| Crystal | Symmetry | Case | Method | Result |
|---|---|---|---|---|
| YTiO3 | Cc | at 300 K | r2SCAN+U | frequency below which phonons contribute 50% of κL in 100 nm grains 78 1/cm; frequency below which phonons contribute 90% of κL in 100 nm grains 191 1/cm |
| LiBeN | P21/c | - | r2SCAN | rms vibrational amplitude of lithium along a single axis at T = 298 K 0.101 angstrom; rms vibrational amplitude of beryllium along a single axis at T = 298 K 0.076 angstrom; rms vibrational amplitude of nitrogen along a single axis at T = 298 K 0.073 angstrom |